Calculated properties

vdW-DF3-opt2 predicts that LaIBr2 (Cmc21) has a formation energy of -2.19 eV/atom.
SOGGA gives YLaRbKTe4 (P2/m, No. 10) a lowest optical phonon frequency at Γ (imaginary shown as negative) of 44.20 cm⁻¹.
HSE06 predicts that the Nb-Ag-Co compound NbAgCo4 (F-43m, No. 216) (remark: doubtful) has a V/N of 13.8 Å³ per atom.
PBEsol gives niobium chromium carbide (Nb3CrC4) (Pm-3m, No. 221) a V/N of 10.6 Å³ per atom.
MACE-MPA-0 (machine-learned potential) gives Ga2InAlS4Se2 (P1, No. 1) (+1.6% uniaxial strain parallel to [010]) an E_strain of 0.783 meV per atom and a longitudinal stress in uniaxial tension (+) or compression (−) of 0.626 GPa.
MACE-MPA-0 (machine-learned potential) gives CrB-type NiB ([100], [010] shear strain component = +2.25%) an E_strain of 1.555 meV per atom and a shear stress of 2.782 GPa.
r2SCAN gives AlIn2P2As (I-4m2, No. 119) (at p = 3 GPa) a cell parameter a of 4.062 angstrom, a unit-cell parameter c of 17.24 angstrom, a ρ of 4.593 g/cm^3, an average nearest-neighbor distance of 2.458 angstrom, a shortest center-to-vertex distance in the Al coordination polyhedron of 2.377 angstrom and a longest Al–neighbour distance in the first coordination sphere of 2.377 angstrom.
HSE06 predicts that Cs2PbBr4 (C2/m) (+2% biaxial strain in the (010) plane, other dimensions held) has a calculated band-gap energy of 3.77 eV.